PBE gives In2O3 in Fdd2 a G_Hill of 48.19 GPa, an aggregate Young's modulus Y (VRH) of 127.4 GPa, a Hill-averaged Poisson ratio of 0.322, a longitudinal wave velocity of the polycrystalline aggregate of 5.043 km s⁻¹, a transverse wave speed c_T in a polycrystalline solid of 2.585 km s⁻¹ and a Debye temperature Θ_D from the average sound velocity of 368.7 K. In experiments on In2O3 (phase not stated), the Young's modulus is 160.03 GPa (film, 298 K, crystallised by plasma bombardment at -800 V bias, on glass, 30 nm indentation depth, nanoindentation).
PBEsol predicts that AuAgI2 in R3m has a G_Hill of 6.66 GPa, an aggregate Young's modulus Y (VRH) of 18.92 GPa, a C11 of 52.04 GPa, a C12 of 36.28 GPa and a C13 of 31.51 GPa.